Calculated properties

formula, symmetry, case, method, remark, result
short-circuited Mo(110)/wurtzite Al0.67Sc0.33N(0001)/Mo(110) capacitor, -, "8 cation planes thick, ordered alloy with zigzag chains of the rarer cation, bcc Mo strained to fit the film, single domain, with Mg in place of all the outermost cations at its top interface", PBEsol on r²SCAN+rVV10 geometries, not checked against measurements; an interface reacted, "ΔΦBn (mean of top and bottom interfaces, up minus down polarization) -0.51 eV; energy of the up-polarized state relative to the down-polarized state 0.81 J/m²"
monoclinic gallium sesquioxide, -, "substitutional W on the Ga site (WGa), Q = +1, S = 1, Ga site, CN 6, avg. d(Ga–O) = 2.00 Å, ~C1", PBEsol on HSE06 geometries, -, N↑ − N↓ summed over all Ga atoms 0.12 electrons; N↑ − N↓ summed over all O atoms 0.48 electrons; N↑ − N↓ summed over all W atoms 1.40 electrons
a-In–Ga–Zn–O with cation ratio In:Ga:Zn = 5:1:6, -, "Zn atom (bonded to 4 O; 2.91 Å from the defect) at interstitial H (charge +1; as a hydroxyl; nearest metals In at 2.6 Å, In at 2.7 Å, In at 2.7 Å, Zn at 2.9 Å and Ga at 2.9 Å)", r2SCAN, "not checked against measurements; a learned potential made the glass; includes a lasting rearrangement of the glass; without the cell's charged background, about 0.2 eV higher per unit of positive charge; with the core hole its sign may differ", initial-state Zn 1s core-level binding energy shift relative to the Zn average in the defect-free film -0.01 eV; initial-state Zn 1s core-level binding energy shift relative to the same atom in the defect-free structure 0.17 eV
"adsorbed SiH2I2 on NiSi(111) (mixed Ni/Si termination, I precoverage 5.2 nm⁻²)", -, lateral cell area: 1.16 nm², RPBE//rev-vdW-DF2, the same calculation in rev-vdW-DF2 missed its lab check on clean surfaces; it may split as it lands, adsorption energy ΔE_ads (exothermic negative) 0.29 eV
zinc-blende GaAs, F-43m, "Pd on Ga's site, net spin 2 μB at charge +1 and 3 μB at charge 0", HISS, the spin is unsure; such values missed their lab check, vertical emission energy for radiative capture of an electron by the defect in charge state +1 1.55 eV; optical ionization energy (vertical) for hole detrapping from charge +1 0.17 eV
reaction MoH2Cp2* → MoH2(cyclo[CCHCHCHCH])(Cp)* + H* on Mo/N-terminated β-Mo2N(001), -, -, rev-vdW-DF2, "this method missed its lab check; an adsorbate's ring lies on the surface, and has nearly left its metal; it probably has a faster way to split", activation energy (Ea) relative to the adsorbed reactant state 0.48 eV
isolated slab with 6 metal-atom layers built from bulk ferroelectric Pca21 ZrO2 in the (001) orientation, -, "polar axis: c, cell: 1×2 (53 Å²), adsorbates per cell: 2 OH⁻ on the positive face and 2 H⁺ on the negative, doping per cell: 1 Hf_Zr, dopant position: outermost cation layer of the positive face", one-shot HSE06 on r²SCAN+rVV10 orbitals and geometries, not checked against measurements, solution energy (taking up monoclinic HfO2 and giving off monoclinic ZrO2) 0.011 eV per Hf
Cp2MoH2_ads → CpMoH2_ads + Cp_ads on Mo(110) precovered with 6.8 nm⁻² of O, -, lateral cell area: 1.75 nm², r²SCAN+rVV10//rev-vdW-DF2, the same calculation in rev-vdW-DF2 missed its lab check on clean surfaces' barriers, apparent activation energy relative to the gas-phase reactant -4.05 eV
hydroxylated α-quartz SiO2(0001) (9.7 geminal silanols/nm²), -, "etch step (*O)SiCl3 + HCl(g) + H2O(g) → *OH + H2O(g) + SiCl4(g) (HCl breaking the last Si-O back bond, with H2O as the proton's relay; once the site has reacted with 1 HCl), 1.44 nm² slab model", HSE06-D3(BJ)//r²SCAN+rVV10, r2SCAN+rVV10 missed its lab check on barriers; a higher saddle may lie on the way; a proton is already shared or passed in the adsorbed state, barrier height ΔE‡ above the adsorbed pre-reaction complex 1.49 eV
baddeleyite-type hafnium(IV) oxide, -, "complex of substitutional Lu on the Hf site and a vacant O site (LuHf–VO), on O bonded to 3 Hf at 2.08 Å on average, magnetization 0 μB per cell at charge -1 and 1 μB per cell at charge -2", DD-r²SCAN, the pair isn't bound at some charges; the host also self-traps holes; such values missed their lab check, "vertical transition energy for radiative hole capture, initial charge state -2 5.23 eV"
β-Si3N4(0001) surface terminated with 6.0 NH2 and 6.0 NH per nm², -, "band of the symmetric Si-N stretch of NH bonded to two Si (mixed with the motion of the slab's own bonds; bend of SiH bonded to two Cl and N; one mode per cell) at the reacting site after the step N-H* + SiHCl3 → N-SiHCl2* + HCl, A_cell = 1.5 nm²", r²SCAN+rVV10, "such values missed their lab check in r2SCAN+rVV10; the product may have lower forms; less sure, as it couples to atoms that were held", vibrational frequency in the harmonic approximation 776 cm^-1
Rh (elemental rhodium), Fm-3m, "cleavage fracture on a (111) plane decorated with Au_Rh substitutional defects, Au areal density 4.0 nm⁻², i.e. 1 per 4 in-plane primitive cells, uncharged cell, interlayer spacing 2.19 Å at the cut", PBEsol on rescaled r²SCAN geometries, not checked against measurements; may be of another magnetic state, "W_sep(with Au) − W_sep(pure) per Au atom for rigid cleavage -0.94 eV; rigid-block cohesive strength estimated at the separation of maximum traction in r2SCAN 33.4 GPa; estimated change in peak cohesive stress (σ_max − σ_max,pure)/σ_max,pure at the r2SCAN peak-traction opening -11.7 %"
surface-hydroxylated m-ZrO2(-111) (4.5 OH_br/nm²), -, "Si atom (bonded to 2 H and 2 Cl, and to 2 O of the surface) of intact adsorbed SiH2Cl2, 0.75 nm⁻² coverage", r²SCAN on r²SCAN+rVV10 geometries, "at best metastable, as a reacted form is lower; a bond of the surface opens", "atoms-in-molecules (AIM) charge on Si in the ground state 2.92 e; QTAIM charge of Si in the presence of the core hole, including the hole's charge 2.33 e; Bader electrons gained by the adsorbate upon core-hole creation (overestimates the charge transfer) 0.41"
HO2⁻(aq) oxidation of the Si–C bond of the SiC or SiCO cluster model SiF3–CH2SiH3, -, "3 more waters included explicitly, 1 mol dm⁻³ etchant, oxidation proceeds stepwise", DLPNO-CCSD(T)/CBS//B3LYP-D4 plus ωB97M-V/SMD solvation, this method missed its lab check; the change with temperature is unreliable, lg(k/s⁻¹) per bond from Eyring theory at 80 °C and c(etchant) = 1 mol/L -6.5
transition state in the aqueous oxidation of the Si-H bond of Si(CH3)3-H (a cluster model of hydrogen-rich SiC or SiCO) by H2O2, -, "3 further explicit waters, etchant at 1 mol/L, one-step oxidation; at this point: Si-O forms, H-O forms, Si-H breaks, O-O breaks and 4 H transfers", ωB97M-V/SMD//B3LYP-D4, "probably too high, as this functional overestimates saddles with a long O-O bond", WBI of the Si–H bond to the leaving group 0.55; net atomic charge of the silicon centre from intrinsic atomic orbitals 1.32 e; intrinsic atomic orbital (IAO) charge of the departing hydrogen -0.04 e; Si-O WBO (bond being formed) 0.10
Si–Si bond cleavage in the silicon cluster model Si(OH)3-Si(OH)3 by OH⁻ in aqueous solution, -, "plus 3 explicit H2O, etchant conc. 1 M, proceeding associatively", ωB97M-V/SMD//B3LYP-D4, this method missed its lab check, "Eel(reactant complex) − Eel(separated reactants) -106.7 kJ mol⁻¹; electronic energy of the first transition state (Si-O bond formation) relative to the separated reactants -69.5 kJ mol⁻¹; electronic energy of the first intermediate (adduct) relative to the separated reactants -92.6 kJ mol⁻¹; electronic energy of TS2 (Si–Si bond cleavage) relative to separated reactants -57.2 kJ mol⁻¹; electronic energy ΔE of intermediate 2 (after bond scission, with a new group bound to the centre) referenced to the free reactants -101.7 kJ mol⁻¹; electronic energy change from the separate reactants to transition state 3 (2 hydrogen transfers) -79.0 kJ mol⁻¹"
intermediate in the aqueous oxidation of the Si-Ge bond of Si(GeH3)2(OH)-GeH3 (a cluster model of SiGe) by H2O2 with HCl, -, "3 further explicit waters, etchant at 1 mol/L, its parts already together, multistep oxidation; at this point: adduct", ωB97M-V/SMD//B3LYP-D4, -, WBI of the Si–Ge bond to the leaving group 0.94; net atomic charge of the silicon centre from intrinsic atomic orbitals 0.55 e; intrinsic atomic orbital (IAO) charge of the departing germanium 0.23 e
Pt (platinum), Fm-3m, "A-type step on the (111) surface, non-reconstructed (223) vicinal slab, 1 ML step height, 11.2 Å terrace width", r²SCAN+rVV10 on rescaled PBEsol geometries, this method missed its lab check, energy to form one repeat length of step edge 361 meV; E_step per unit length 129.6 meV/Å
a single Pd adatom on bare AlN(10-10), -, -, transition-state theory on HSE06//r²SCAN+rVV10 with r²SCAN+rVV10's prefactor, the same calculation in r2SCAN+rVV10 missed its lab check on barriers, adatom hop rate per path along the easy diffusion direction at 25 °C 4000 s⁻¹; adatom hop rate per path along the easy diffusion direction at 100 °C 230000 s⁻¹; adatom hop rate per path along the easy diffusion direction at 250 °C 2.3e+07 s⁻¹; adatom hop rate per path along the easy diffusion direction at 400 °C 3e+08 s⁻¹
α-PdCl2(110), -, "ligand transfer Cl* + Hacac → acac* + HCl, which hands acac to a top Pd atom (originally bonded to 4 Cl), 1.55 nm² cell", r²SCAN+rVV10, not checked against measurements; the product has a lower form, reaction energy at infinite separation of both reactants and products 2.05 eV; reaction energy of the product desorption step 0.24 eV
reaction MoI* → Mo* + I* on Mo/Si-terminated tetragonal MoSi2(110), -, -, optB88-vdW//rev-vdW-DF2, the same calculation in rev-vdW-DF2 missed its lab check, activation energy (Ea) relative to the adsorbed reactant state 0.69 eV
α-aluminum(III) oxide, R-3c, "complex of substitutional Y on the Al site and a native O interstitial (Y_Al–O_i), charge -1, spin 1/2, about C1 symmetry, nucleus: O with 4 Al at 1.85 to 1.98 Å, 2.23 Å from the atom with the most spin", HSE06, this charge is never the stable one, isotropic part of the ¹⁷O hyperfine tensor -22.2 MHz; ¹⁷O anisotropic hfi parameter (A∥ − a)/2 -6.09 MHz; ¹⁷O nuclear quadrupole coupling e²Qq/h 2.13 MHz; electric field gradient asymmetry parameter 0.70; atomic spin population (Voronoi partitioning) 0.033 electrons; net s-electron spin within the atom's projector augmented-wave sphere 0.003 electrons
formation of CH3Si(CH3)2SiHF2 from SiH(CH3)3 and SiF2 via gas-phase insertion, -, -, transition-state theory with Eckart tunneling on CCSD(T)//ωB97X-D3(BJ), the same calculation in ωB97M-V missed its lab check on rates; may be far slower at low pressure, log10 of the bimolecular rate constant in cm³/(molecule·s) at 100 °C (high-pressure limit) -28.1; log10 of the bimolecular rate constant in cm³/(molecule·s) at 200 °C (high-pressure limit) -25.1; log10 of the bimolecular rate constant in cm³/(molecule·s) at 300 °C (high-pressure limit) -23.2; log10 of the bimolecular rate constant in cm³/(molecule·s) at 400 °C (high-pressure limit) -21.8
O-site N with added H close to the a-Al2O3/a-InGaZnO4 interface, -, 6.6 Å into the a-InGaZnO4 from interface 2, HSE06, one site in one model; includes a wider rearrangement of the stack; an unsure charge correction; the passivant doesn't stay bonded at the defect; its depth differs with its charge; not checked against measurements, "binding energy of H relative to interstitial H at 4.7 Å into the amorphous InGaZnO4, positive for bound, EF at the a-InGaZnO4 VBM -0.44 eV; Eb(H) referenced to H interstitial 4.7 Å inside a-InGaZnO4, bound > 0, EF = midgap of a-InGaZnO4 -0.44 eV"
H interstitial at the SiO2/Si0.75Ge0.25(110) interface (Si0.75Ge0.25 strained to Si), -, "depth of 1.3 Å in amorphous SiO2 from interface 1, 1 O neighbor(s) in charge state +1, 1 Si neighbor(s) in charge state -1", TASK, one site in one model; one charge is only metastable; its rebonding leaves an atom further out short of a bond; the same calculation in HSE06 missed its lab check, +1/0 CTL relative to the Si0.75Ge0.25 VBM -0.10 eV
amorphous In-Ga-Zn oxide (In:Ga:Zn = 1:2:1), -, "Ga atom (bonded to 4 O at 1.82 to 1.91 Å), defect-free, quenched sample 5", r²SCAN with semicore states, such values missed their lab check; a learned potential made the glass, C_Q (e²qQ/h) of ⁷¹Ga 13.1 MHz
β-Ga2O3 (C2/m) with Ta on 2.5% of the Ga sites (9.5×10²⁰ cm⁻³), -, "periodic array of neutral dopants, site beside 6 O, at the undoped r2SCAN lattice, site symmetry m", r2SCAN, not checked against measurements, mean linear strain ε_lin if the fixed-cell constraint were released 0.411 %; relaxed-cell strain along a 0.314 %; strain along the b lattice vector with the cell unconstrained 0.578 %; relaxed-cell strain normal to the ab plane 0.342 %; fractional lattice constant change divided by dopant number density 4.32 Å3; calculated Eg(strained) − Eg(unstrained) for the dopant-induced lattice strain alone -0.097 eV
Co, P63/mmc, "cleavage through a sheet of V on Co sites in the (0001) plane, 4.78 V per nm² or 1 per 4 primitive cells of the plane, neutral cell, cut between atomic planes 1.98 Å apart", PBEsol, -, rigid decohesion energy at an opening of 0.57 Å 1.523 J/m²
Ni-Al compound Ni2Al3, P-3m1, "vacancy-assisted Na migration, replacing aluminum, with an aluminum-site vacancy as its partner", r2SCAN, not checked against measurements; the host rearranges differently round the pair and the lone vacancy, "vacancy–solute binding energy, positive for attraction 1.43 eV"
complexation of aqueous [NbO(H3SiO4)(OH)2(H2O)2] by H4SiO4 to form [NbO(H3SiO4)2(OH)(H2O)2] with loss of H2O, -, "ligand, in any protonation state: silicate", PBE0-D3(BJ)/SMD//B3LYP-D4 with no outer waters, "not checked against measurements, and ωB97M-V/SMD's mean absolute error on binding constants is 9.3 log units", log_10 K (25 °C) 2.1
non-crystalline Ga-Zn oxide of metal composition Ga:Zn = 1:2, -, "Ga atom (bonded to 4 O; 3.25 Å from the defect) at an O vacancy holding one H (charge +1; as H on metal; the missing O was bonded to 2 Ga and 1 Zn; nearest metals Zn at 1.9 Å, Ga at 2.0 Å, Ga at 2.4 Å, Zn at 3.2 Å and Ga at 3.3 Å)", LAK on r²SCAN geometries, such values missed their lab check; a learned potential made the glass, C_Q (e²qQ/h) of ⁷¹Ga -5.5 MHz
ferroelectric lithium metaniobate, -, substitutional Pt on the Li site (PtLi), DD-RSH-CAM, this charge state isn't settled, "closest platinum–oxygen distance, charge state +1 2.02 angstrom; magnitude of the Pt displacement from its lattice site for defect charge +1 0.24 angstrom; closest platinum–oxygen distance, charge state -1 1.98 angstrom; magnitude of the Pt displacement from its lattice site for defect charge -1 0.88 angstrom; closest platinum–oxygen distance, charge state -2 1.98 angstrom; magnitude of the Pt displacement from its lattice site for defect charge -2 0.88 angstrom"